{"compound": "Ge2Ru2Y", "space_group": "I4/mmm, No. 139", "system": "r2SCAN-relaxed structure", "method": "LAK", "product of bulk resistivity and electron mean free path for current along a, with constant mean free path [×10⁻¹⁶ Ω m²]": 18.5, "(ρ₀λ)_c, constant mean free path [×10⁻¹⁶ Ω m²]": 10.6, "resistivity × mean free path (constant MFP, based on direction-averaged conductivity) [×10⁻¹⁶ Ω m²]": 14.8}
{"compound": "BaGa2H2", "space_group": "P-3m1, No. 164", "system": "r2SCAN-relaxed structure", "method": "PBEsol", "product of bulk resistivity and electron mean free path for current along a, with constant mean free path [×10⁻¹⁶ Ω m²]": 108, "(ρ₀λ)_c, constant mean free path [×10⁻¹⁶ Ω m²]": 142, "resistivity × mean free path (constant MFP, based on direction-averaged conductivity) [×10⁻¹⁶ Ω m²]": 117}
{"compound": "Al3Hf4", "space_group": "P6/mmm, No. 191", "system": "r2SCAN-relaxed structure", "method": "r2SCAN", "product of bulk resistivity and electron mean free path for current along a, with constant mean free path [×10⁻¹⁶ Ω m²]": 34.6, "(ρ₀λ)_c, constant mean free path [×10⁻¹⁶ Ω m²]": 12.6, "resistivity × mean free path (constant MFP, based on direction-averaged conductivity) [×10⁻¹⁶ Ω m²]": 21.9}
{"compound": "NiAs-type CuSn", "space_group": "P6_3/mmc, No. 194", "system": "r2SCAN-relaxed structure", "method": "PBEsol", "product of bulk resistivity and electron mean free path for current along a, with constant mean free path [×10⁻¹⁶ Ω m²]": 8.53, "(ρ₀λ)_c, constant mean free path [×10⁻¹⁶ Ω m²]": 10.1, "resistivity × mean free path (constant MFP, based on direction-averaged conductivity) [×10⁻¹⁶ Ω m²]": 9.00}
{"compound": "Chevrel phase LuMo6S8", "system": "r2SCAN-relaxed structure", "method": "PBEsol", "product of bulk resistivity and electron mean free path for current along a, with constant mean free path [×10⁻¹⁶ Ω m²]": 102, "(ρ₀λ)_c, constant mean free path [×10⁻¹⁶ Ω m²]": 22.6, "resistivity × mean free path (constant MFP, based on direction-averaged conductivity) [×10⁻¹⁶ Ω m²]": 46.9}
{"compound": "ZrAs2", "space_group": "Pnma", "system": "r2SCAN structure, axes b < a < c", "method": "r2SCAN", "product of bulk resistivity and electron mean free path for current along a, with constant mean free path [×10⁻¹⁶ Ω m²]": 49.4, "ρ₀λ product along b (constant mean free path approximation) [×10⁻¹⁶ Ω m²]": 71.3, "(ρ₀λ)_c, constant mean free path [×10⁻¹⁶ Ω m²]": 152, "resistivity × mean free path (constant MFP, based on direction-averaged conductivity) [×10⁻¹⁶ Ω m²]": 73.4}
{"compound": "AlHfPt", "space_group": "P-62c, No. 190", "system": "r2SCAN-relaxed structure", "method": "HSE06", "product of bulk resistivity and electron mean free path for current along a, with constant mean free path [×10⁻¹⁶ Ω m²]": 54.6, "(ρ₀λ)_c, constant mean free path [×10⁻¹⁶ Ω m²]": 18.8, "resistivity × mean free path (constant MFP, based on direction-averaged conductivity) [×10⁻¹⁶ Ω m²]": 33.4}
{"compound": "HfNiSi", "space_group": "Pnma, No. 62", "system": "after r2SCAN structural relaxation, unit cell with b < a < c", "method": "PBEsol", "product of bulk resistivity and electron mean free path for current along a, with constant mean free path [×10⁻¹⁶ Ω m²]": 112, "ρ₀λ product along b (constant mean free path approximation) [×10⁻¹⁶ Ω m²]": 90.4, "(ρ₀λ)_c, constant mean free path [×10⁻¹⁶ Ω m²]": 97.8, "resistivity × mean free path (constant MFP, based on direction-averaged conductivity) [×10⁻¹⁶ Ω m²]": 99.2}
{"compound": "C2Lu2Re", "space_group": "Pnma, No. 62", "system": "after r2SCAN structural relaxation, unit cell with b < a < c", "method": "LAK", "product of bulk resistivity and electron mean free path for current along a, with constant mean free path [×10⁻¹⁶ Ω m²]": 23.8, "ρ₀λ product along b (constant mean free path approximation) [×10⁻¹⁶ Ω m²]": 20.5, "(ρ₀λ)_c, constant mean free path [×10⁻¹⁶ Ω m²]": 32.8, "resistivity × mean free path (constant MFP, based on direction-averaged conductivity) [×10⁻¹⁶ Ω m²]": 24.7}
{"compound": "In5LaRh", "space_group": "P4/mmm, No. 123", "system": "r2SCAN-relaxed structure", "method": "LAK", "product of bulk resistivity and electron mean free path for current along a, with constant mean free path [×10⁻¹⁶ Ω m²]": 17.4, "(ρ₀λ)_c, constant mean free path [×10⁻¹⁶ Ω m²]": 27.1, "resistivity × mean free path (constant MFP, based on direction-averaged conductivity) [×10⁻¹⁶ Ω m²]": 19.8}
{"compound": "ScSn2", "space_group": "I41/amd", "system": "r2SCAN structure", "method": "r2SCAN", "product of bulk resistivity and electron mean free path for current along a, with constant mean free path [×10⁻¹⁶ Ω m²]": 13.3, "(ρ₀λ)_c, constant mean free path [×10⁻¹⁶ Ω m²]": 33.8, "resistivity × mean free path (constant MFP, based on direction-averaged conductivity) [×10⁻¹⁶ Ω m²]": 16.7}
{"compound": "AuITe2", "space_group": "Pmma, No. 51", "system": "r2SCAN-optimized geometry with lattice parameters b < c < a", "method": "LAK", "remark": "without dispersion, so weakly bound layers or chains may lie too far apart; its Fermi surface is small, so slight doping could change this greatly", "product of bulk resistivity and electron mean free path for current along a, with constant mean free path [×10⁻¹⁶ Ω m²]": 742, "ρ₀λ product along b (constant mean free path approximation) [×10⁻¹⁶ Ω m²]": 180, "(ρ₀λ)_c, constant mean free path [×10⁻¹⁶ Ω m²]": 327, "resistivity × mean free path (constant MFP, based on direction-averaged conductivity) [×10⁻¹⁶ Ω m²]": 301}
{"compound": "Cu3Au-type Ir3Sc", "system": "r2SCAN-relaxed structure", "method": "LAK", "ρλ at constant λ [×10⁻¹⁶ Ω m²]": 6.34}
{"compound": "CaSnZn", "space_group": "P6_3mc, No. 186", "system": "r2SCAN-relaxed structure", "method": "HSE06", "product of bulk resistivity and electron mean free path for current along a, with constant mean free path [×10⁻¹⁶ Ω m²]": 92.6, "(ρ₀λ)_c, constant mean free path [×10⁻¹⁶ Ω m²]": 169, "resistivity × mean free path (constant MFP, based on direction-averaged conductivity) [×10⁻¹⁶ Ω m²]": 109}
{"compound": "Cu2S2Tl", "space_group": "I4/mmm, No. 139", "system": "r2SCAN-relaxed structure", "method": "HSE06", "product of bulk resistivity and electron mean free path for current along a, with constant mean free path [×10⁻¹⁶ Ω m²]": 16.6, "(ρ₀λ)_c, constant mean free path [×10⁻¹⁶ Ω m²]": 61.5, "resistivity × mean free path (constant MFP, based on direction-averaged conductivity) [×10⁻¹⁶ Ω m²]": 21.9}
{"compound": "B2 ScAg", "space_group": "Pm-3m", "system": "r2SCAN structure", "method": "r²SCAN + spin-orbit coupling", "ρλ at constant λ [×10⁻¹⁶ Ω m²]": 9.95}